Calculated properties

Nb₅Ge₂Sb [#69], cadmium replacing antimony (CdSb), substitution level 1/4 / HSEsol / density of states N(E) averaged over approximately EF ± 0.4 eV 0.374 states/eV per atom
Fe₂₅Ir₂ [#139], dopant pair: middle / PBEsol / density of states N(E) averaged over approximately EF ± 0.4 eV 1.571 states/eV per atom
MgAg₆Bi [#187] / TPSS / density of states N(E) averaged over approximately EF ± 0.4 eV 0.335 states/eV per atom
Ni₅AgIn₉ [#157] / PBEsol / density of states N(E) averaged over approximately EF ± 0.4 eV 0.312 states/eV per atom
A15 Nb3Pt [Pm-3n] / HISS / density of states N(E) averaged over approximately EF ± 0.4 eV 0.823 states/eV per atom
Y2Pt9Sb [P4/mmm], Bi substituting for Sb, 1 in 4 / PBEsol / density of states N(E) averaged over approximately EF ± 0.4 eV 0.502 states/eV per atom
HfRh₆Sb [#123] / r2SCAN / density of states N(E) averaged over approximately EF ± 0.4 eV 0.676 states/eV per atom
Co₂NiCuAl₄ [#38] / r2SCAN / density of states N(E) averaged over approximately EF ± 0.4 eV 0.462 states/eV per atom
ZrPtSi₂ [#11], neutral silicon interstitial (Siᵢ), calculated in a cell of 32 atoms / PBEsol / density of states N(E) averaged over approximately EF ± 0.4 eV 0.329 states/eV per atom
V2SnO6 [P-31m], neutral V vacancy, 27-atom cell / vdW-DF2 / density of states N(E) averaged over approximately EF ± 0.4 eV 0.363 states/eV per atom / total spin moment per cell 0.000 μ_B / largest local spin magnetic moment μ_spin 0.000 μ_B
Ni₂Au₂In [#15], mercury replacing gold (HgAu) (next to 2 Au, 2 In and 6 Ni), substitution level 1/12 / mBEEF / density of states N(E) averaged over approximately EF ± 0.4 eV 0.626 states/eV per atom
Sc₆Cu₅Zn [#65] / r2SCAN+D3(BJ) / density of states N(E) averaged over approximately EF ± 0.4 eV 0.697 states/eV per atom